{"formula": "Y5Au2 intermetallic", "sg": "C2/c", "case": "Mössbauer signal from 197Au nuclei", "xc": "r2SCAN", "quadrupolar splitting for Au [mm/s]": 2.25, "electric field gradient Vzz at Au [×10²¹ V/m²]": 19.2, "gold electric field gradient (EFG) asymmetry parameter": 0.81}
{"formula": "TiFeIr2 intermetallic", "sg": "P4/mmm", "case": "Mössbauer signal from 193Ir nuclei", "xc": "r2SCAN", "quadrupolar splitting for Ir [mm/s]": 2.66, "electric field gradient Vzz at Ir [×10²¹ V/m²]": 16.7, "iridium electric field gradient (EFG) asymmetry parameter": 0.47}